Computed values

With r2SCAN+rVV10, we obtain for the reaction Si-C + H2S → Si-SH + H-C of one molecule with one Si-C bond in non-crystalline SiC hydrogenated to 42 at.% H (cell formula Si40C44H60) (reacted structure, one 1.86 Å bond chosen as representative, attacked Si (1 H, 3 C), leaving C (4 Si, at 95°, 104° and 109° to the bond)) (remark: the glass is a bond-switching model) a r(Si_attacked–C_leaving) of 3.01 Å, a r(Si_attacked–S_molecule) of 2.16 Å, a distance between the attacking molecule's sulfur and the transferring hydrogen of 2.67 Å and an interatomic distance between the departing C and the migrating H of 1.09 Å.